CH2NH* → CH2* + NH* on Al/Sc-terminated Al3Sc(111) by rev-vdW-DF2 => C-N distance in the transition state (breaking bond) 2.05 Å, magnitude of the transition state's imaginary frequency (rigid slab) 533 cm-1, net Bader charge on the adsorbate in the transition state -1.96 e, zero-point correction to the forward barrier -0.11 eV
the reaction CNH* → NH* + C* on Si-terminated hexagonal MoSi2(10-11) by rev-vdW-DF2 => C-N distance in the transition state (breaking bond) 2.16 Å, magnitude of the transition state's imaginary frequency (rigid slab) 359 cm-1, net Bader charge on the adsorbate in the transition state -3.04 e, zero-point correction to the forward barrier -0.09 eV
CNH2* → NH2* + C* on the Ni-terminated δ-Ni2Si(100) surface (b < a < c) by rev-vdW-DF2 (remark: the surface itself rearranges) => C-N distance in the transition state (breaking bond) 2.13 Å, magnitude of the transition state's imaginary frequency (rigid slab) 288 cm-1, net Bader charge on the adsorbate in the transition state -1.51 e, zero-point correction to the forward barrier -0.07 eV
CH2NH2* decomposition to CH2* and NH2* over the Si-terminated (210) facet of HfSi (lattice parameters ordered b < c < a) by rev-vdW-DF2 => C-N distance in the transition state (breaking bond) 2.22 Å, magnitude of the transition state's imaginary frequency (rigid slab) 338 cm-1, net Bader charge on the adsorbate in the transition state -0.86 e, zero-point correction to the forward barrier -0.14 eV
CH3NH* → CH3* + NH* on Hf/N-terminated HfN(100) by rev-vdW-DF2 (remark: the program warned about an electronic state) => C-N distance in the transition state (breaking bond) 2.07 Å, magnitude of the transition state's imaginary frequency (rigid slab) 528 cm-1, net Bader charge on the adsorbate in the transition state -1.02 e, zero-point correction to the forward barrier -0.17 eV
elementary step CH2NH2* → CH2* + NH2* on the Ru/Si-terminated (110) surface of RuSi in the CsCl structure type by rev-vdW-DF2 (remark: the barrier may be too low, as DFT didn't follow the whole path) => C-N distance in the transition state (breaking bond) 2.56 Å, magnitude of the transition state's imaginary frequency (rigid slab) 89 cm-1, net Bader charge on the adsorbate in the transition state -0.80 e, zero-point correction to the forward barrier -0.16 eV
the reaction HCN* → CH* + N* on Si/Ti-terminated C54-TiSi2(131) (axes a < b < c) by rev-vdW-DF2 => C-N distance in the transition state (breaking bond) 1.90 Å, magnitude of the transition state's imaginary frequency (rigid slab) 441 cm-1, net Bader charge on the adsorbate in the transition state -2.71 e, zero-point correction to the forward barrier -0.06 eV
CH3NH2(a) → CH3(a) + NH2(a) at the Al-terminated RuAl(100) surface by rev-vdW-DF2 => C-N distance in the transition state (breaking bond) 2.28 Å, magnitude of the transition state's imaginary frequency (rigid slab) 455 cm-1, net Bader charge on the adsorbate in the transition state -0.74 e, zero-point correction to the forward barrier -0.20 eV
the reaction CH3N(CH)CH* → CH3NCH* + CH* on Ir(111) by rev-vdW-DF2 => C-N distance in the transition state (breaking bond) 2.05 Å, magnitude of the transition state's imaginary frequency (rigid slab) 495 cm-1, net Bader charge on the adsorbate in the transition state -0.43 e, zero-point correction to the forward barrier -0.11 eV
CH3NH2* → CH3* + NH2* on Mo(111) by rev-vdW-DF2 => C-N distance in the transition state (breaking bond) 1.92 Å, magnitude of the transition state's imaginary frequency (rigid slab) 636 cm-1, net Bader charge on the adsorbate in the transition state -0.25 e, zero-point correction to the forward barrier -0.16 eV
the reaction CH3C(CH2)(CH3)N* → CH3C(CH2)CH3* + N* on Si-terminated TaSi2(10-12) by rev-vdW-DF2 (remark: the surface itself rearranges; the barrier may be far too high, as the path may not begin at the reactant's lowest pose) => C-N distance in the transition state (breaking bond) 2.21 Å, magnitude of the transition state's imaginary frequency (rigid slab) 264 cm-1, net Bader charge on the adsorbate in the transition state -1.85 e, zero-point correction to the forward barrier -0.09 eV
the reaction CH2N* → CH2* + N* on Si-terminated TiSi(210) (axes b < c < a) by rev-vdW-DF2 => C-N distance in the transition state (breaking bond) 2.00 Å, magnitude of the transition state's imaginary frequency (rigid slab) 500 cm-1, net Bader charge on the adsorbate in the transition state -1.88 e, zero-point correction to the forward barrier -0.10 eV